With DFT-PBEsol, we obtain for Sn2Ge2S5Se3 [Cm] a formation energy of -0.29 eV atom⁻¹.
With SevenNet-l3i5 (machine-learned potential), we obtain for the (1 1 0) face of chalcopyrite silver gallium telluride (6.7 Å thick film) a γ_surf of 0.23 J/m2.
Calculations on Hf1 Ni1 Si4 [C2/m] with DFT-PBE yield a mean atomic volume of 15.7 A^3/atom.
Calculations on neutral Va_Ga (site 3 of 3) in ordered Ga0.6Al0.4As [R3m] (supercell of 40 atoms) with revPBE+D3(BJ) (remark: doubtful) yield a total magnetization of the cell of 0.220 μ_B and a max. atomic spin moment m_s of 0.039 μ_B.
Calculations on ordered Zn0.25Cd0.75Te [P-43m] with PET-MAD-S 1.6 (machine-learned potential) yield a mean atomic volume of 33.4 A^3/atom.
Calculations on the (1 0 0) face of ordered In0.8Ga0.2P [Imm2] (4.1 Å thick film) with DFT-PBE yield an IP of 5.27 eV.
With DFT-r2SCAN, we obtain for neutral Va_Cs in mixed-valence perovskite CsAuCl3 (30-atom host supercell, chemical potentials taken from the elemental phases) (remark: doubtful: it includes the strain energy of another functional's geometry) an energy of formation of 5.08 eV.
Calculations on a nanosheet of Bi1 Sb1 Se1 Te2 [R3m] (3 layers thick) with DFT (LDA) (remark: doubtful) yield an IP of 4.87 eV.
Calculations on the (1 1 0) face of Co1 Fe2 Ni2 [I4/mmm] (3.5 Å thick film) with DFT-PBEsol yield a net spin moment of 1.77 Bohr magnetons per atom.
With DFT-PBEsol, we obtain for CdHgTe2 [P-4m2] a ΔE_mix vs. F-43m CdTe and F-43m HgTe of 4.620 meV per atom.
With DFT-PBEsol, we obtain for Pd1 Ti1 Zn2 [P4/mmm] an a of 2.998 Å.
With rev-vdW-DF2, we obtain for In_Hf in Hf2 S6 Ti1 [P-3m1] (with 25% indium) (remark: doubtful) a total magnetization of the cell of 0.162 μ_B and a max. atomic spin moment m_s of 0.040 μ_B.